Computed values

PBE0-D4//rev-vdW-DF2 gives solid In2(C4H10N2O2)(Me)4 (C4H10N2O2 has SMILES CN([O-])CCN(C)[O-]) (molecular crystal, space group Pbcn, 4 formula units per primitive cell, hypothetical packing copied from the Ga analogue) (remark: the same calculation in rev-vdW-DF2 missed its lab check on differences between like compounds; the real compound may be bridged, and far less volatile) a static sublimation energy without vibrational contributions of 101.8 kJ/mol, a ΔH_sub(298 K) estimated as ΔE_static − 2RT of 96.8 kJ/mol and a D4 vdW part of the vibrationless sublimation energy of 99.3 kJ/mol. r2SCAN+rVV10//rev-vdW-DF2 gives the sublimation 1/2 In2(CH2SiMe3)4(OiPr)2(s) → InC11H29OSi2(g) (CH2SiMe3 has SMILES C[Si](C)(C)[CH2-]) (molecular solid, P-1, 2 f.u. per primitive cell) (remark: the same calculation in rev-vdW-DF2 missed its lab check on differences between like compounds) a static sublimation energy without vibrational contributions of 188.6 kJ/mol and a ΔH_sub(298 K) estimated as ΔE_static − 2RT of 183.7 kJ/mol.